Computed values

Mg3Pd3Ga2 (Cmcm), (010) surface, 9.9 Å film / hybrid DFT (HSE06) / N(E) within ~0.2 eV of E_F: 0.289 states/eV per atom
Co1 Mn5 (10-10) surface (#189), 3.7 Å thin film / DFT-PBEsol (remark: doubtful) / N(E) within ~0.2 eV of E_F: 1.463 states/eV per atom / spin polarization near the Fermi level: 29.39 % / max. atomic spin moment m_s: 1.932 μ_B
Mo3 Nb2 Ta1 (001) surface (#51), 9.6 Å thin film / hybrid DFT (HSE06) / N(E) within ~0.2 eV of E_F: 0.898 states/eV per atom
C3 Hf1 Zr2 (001) surface (#139), 13.9 Å thin film / DFT-PBEsol / N(E) within ~0.2 eV of E_F: 0.131 states/eV per atom
Mg2 Rh3 Si1 (010) surface (#65), 6.3 Å thin film / HLE17 / N(E) within ~0.2 eV of E_F: 0.370 states/eV per atom
B4 Ti1 Zr1 (#191) / BLYP / N(E) within ~0.2 eV of E_F: 0.131 states/eV per atom
Ag1 Mg1 Y2 (#123) / DFT (r2SCAN) / N(E) within ~0.2 eV of E_F: 0.916 states/eV per atom / average band velocity magnitude at E_F: 3.333 10⁵ m/s
Ga8Al3 (C2/m), (100) surface, 12.8 Å film / r²SCAN+SOC (remark: doubtful) / N(E) within ~0.2 eV of E_F: 0.322 states/eV per atom
Ag3 Cu2 (#129) / DFT (r2SCAN) / N(E) within ~0.2 eV of E_F: 0.269 states/eV per atom
Pb2HfRuO6 (I4/m), (100) surface, 11.3 Å film / TM (remark: doubtful: the cell may not be fully relaxed) / N(E) within ~0.2 eV of E_F: 0.207 states/eV per atom / spin polarization near the Fermi level: -97.77 %
In2 Nb5 (100) surface (#12), 14.9 Å thin film / optB88-vdW / N(E) within ~0.2 eV of E_F: 0.832 states/eV per atom
C4 O1 Ti5 (010) surface (#71), 8.5 Å thin film / BEEF-vdW / N(E) within ~0.2 eV of E_F: 0.229 states/eV per atom
Co1 Fe1 Mn1 Ti1 (#216) / OFR2 (remark: doubtful) / N(E) within ~0.2 eV of E_F: 0.603 states/eV per atom / average band velocity magnitude at E_F: 1.881 10⁵ m/s / spin polarization near the Fermi level: 52.60 % / max. atomic spin moment m_s: 2.837 μ_B
PtTe5 (P2/m), (100) surface, 10.2 Å film / r²SCAN+SOC / N(E) within ~0.2 eV of E_F: 0.549 states/eV per atom
Ca2Cu2Si (C2/c), (010) surface, 11.0 Å film / DFT (r2SCAN) / N(E) within ~0.2 eV of E_F: 0.409 states/eV per atom
Ca2 Mg3 Y1 (110) surface (#123), 8.1 Å thin film / r²SCAN+D3(BJ) / N(E) within ~0.2 eV of E_F: 1.111 states/eV per atom
Cr1 Zn3 Zr4 (#123) / DFT-PBEsol / N(E) within ~0.2 eV of E_F: 0.758 states/eV per atom / G_VRH: 43.51 GPa / VRH-averaged elastic modulus E: 116.7 GPa / elastic modulus C11: 176.9 GPa / elastic modulus C12: 98.32 GPa / elastic modulus C13: 102.5 GPa
ScNb2B4 (Immm) / r²SCAN+rVV10 / N(E) within ~0.2 eV of E_F: 0.223 states/eV per atom
Au4 Bi1 Pd4, (100) thin film, around 9 Å in thickness, indices relative to the ordered structure's axes, outermost Au exchanged for Cd / EV93 / N(E) within ~0.2 eV of E_F: 0.532 states/eV per atom
Mg4La5Al (P4/mmm), (110) surface, 8.2 Å film / hybrid DFT (HSE06) / N(E) within ~0.2 eV of E_F: 0.666 states/eV per atom
Au1 In4 Ti5 (#123) / DFT (r2SCAN) / N(E) within ~0.2 eV of E_F: 0.784 states/eV per atom
Fe2RhAu (I4/mmm), (100) surface, 3.8 Å film / MS-B86bl / N(E) within ~0.2 eV of E_F: 0.817 states/eV per atom / spin polarization near the Fermi level: -43.47 % / max. atomic spin moment m_s: 3.174 μ_B
Zr2Ni7 (C2/m), (001) surface, 6.0 Å film / hybrid DFT (HSE06) / N(E) within ~0.2 eV of E_F: 0.701 states/eV per atom
As2 Rh1 Sc6 (#189) / DFT (r2SCAN) / N(E) within ~0.2 eV of E_F: 1.274 states/eV per atom
B4 Fe1 Hf1 (010) surface (#65), 9.0 Å thin film / DFT-PBEsol / N(E) within ~0.2 eV of E_F: 0.364 states/eV per atom
In3 Yb1, (111) thin film, about 8 Å thick, with tin in place of the outermost indium / WC (remark: doubtful) / N(E) within ~0.2 eV of E_F: 0.970 states/eV per atom
Co4 Cu2 Ni1 (#160) / r²SCAN+rVV10 / N(E) within ~0.2 eV of E_F: 0.721 states/eV per atom / spin polarization near the Fermi level: -62.84 % / max. atomic spin moment m_s: 1.959 μ_B
Ca1 Ir1 Sr2 (010) surface (#62), 4.8 Å thin film / vdW-DF3-opt1 (remark: doubtful) / N(E) within ~0.2 eV of E_F: 0.571 states/eV per atom
Mg1 Pd4 Sn2 (0001) surface (#166), 21.7 Å thin film / r²SCAN+SOC / N(E) within ~0.2 eV of E_F: 0.432 states/eV per atom
YbNi2B2C (ytterbium nickel borocarbide) (#139), (100) facet, 5.2 Å thin film / DFT (r2SCAN) (remark: doubtful) / N(E) within ~0.2 eV of E_F: 0.822 states/eV per atom
MnRh2Ga (Fm-3m), (110) surface, 4.2 Å film / DFT (r2SCAN) (remark: doubtful) / N(E) within ~0.2 eV of E_F: 0.787 states/eV per atom
Ga1 Sc3 Zn2 (11-20) surface (#164), 9.3 Å thin film / HSE12s / N(E) within ~0.2 eV of E_F: 0.769 states/eV per atom